| Crystal | Symmetry | System | Method | Remark | Result |
|---|---|---|---|---|---|
| TiTa | Cmmm | (010) surface, 8.0 Å film | PBEsol | - | density of states within about 0.2 eV of the Fermi level 1.580 states/eV per atom |
| Al9 Nb1 Ta2 | #139 | Si dopant on an Al site (site 4 of 4), 1 in every 36 substituted | r²SCAN | - | density of states within about 0.4 eV of the Fermi level 0.160 states/eV per atom |
| Zr4TiIn5 | P4/mmm | - | PET-OMAD-S (machine-learned potential) | - | shear modulus (Hill average) 47.46 GPa; Young's modulus (Hill average) 122.2 GPa; elastic constant C11 150.4 GPa; elastic constant C12 56.01 GPa; elastic constant C13 77.73 GPa; elastic constant C33 136.6 GPa |
| Ag1 Au5 Pd2 | #55 | Cd dopant on an Au site (site 1 of 3), 1 in every 20 substituted | r²SCAN+SOC | - | density of states within about 0.4 eV of the Fermi level 0.310 states/eV per atom |
| In2 La6 Sb1 | - | (10-10) surface slab, ≈8-Å-thick layer with the outermost In substituted by Zn, indices in the ordered crystal's lattice basis | HSE06 | - | calculated band gap 0.00 eV |
| Ca1 Mg3 Zn8 | #8 | neutral vacant Mg site (next to 4 Mg and 12 Zn), relative to the pure elements, supercell of 36 atoms | LDA | doubtful: it includes the strain energy of another functional's geometry | formation energy 1.06 eV |
| Au4 In3 Sb1 Sn2 | #156 | neutral vacant Au site (next to 1 Au, 4 In and 3 Sn), periodic cell with 30 atoms | PBEsol | - | density of states within about 0.4 eV of the Fermi level 0.403 states/eV per atom |
| Y2CuZnAs2O2 | P-4m2 | neutral Cu-on-Y antisite, 32-atom cell | r²SCAN | - | density of states within about 0.4 eV of the Fermi level 0.316 states/eV per atom |
| F3 Na1 | #166 | O dopant on a F site (4-fold site), 1 in every 24 substituted | PBEsol | - | net spin moment of the cell 1 μB; largest spin moment on one atom 0.528 μB |
| As1 Ga2 In8 P3 Sb6 | #6 | - | HSE06 | doubtful: it includes the strain energy of another functional's geometry | energy of mixing from GaIn4As2Sb3 and GaIn4P2Sb3 in the R3m structure 0.201 meV/atom |
| N2 P1 Sb1 Ti4 | #187 | neutral vacant Sb site, relative to the pure elements, supercell of 32 atoms | PBEsol | - | formation energy 1.03 eV |
| Pd7InSb2 | I4/mmm | neutral Sb vacancy, 30-atom cell, from the pure elements | r²SCAN | - | formation energy 2.99 eV |
| ZrNbSb | Pnma | neutral Nb vacancy, 24-atom cell, from the pure elements | PBEsol | - | formation energy 1.28 eV |
| Cd1 S2 Se2 Zn3 | #115 | neutral vacant Zn site (next to 4 Se), relative to the pure elements, supercell of 32 atoms | PET-OMAD-S+D3(BJ) (machine-learned potential) | - | formation energy 3.23 eV |
| Ba1 Cu1 Sn1(010) surface | #12 | 8.7 Å thick film | LDA | - | surface energy 1.08 J/m² |
| Mg1 O2 Sn1 | #39 | neutral vacant Sn site, relative to the pure elements, supercell of 32 atoms | PET-MAD-S 1.6+D3(BJ) (machine-learned potential) | - | formation energy 0.44 eV |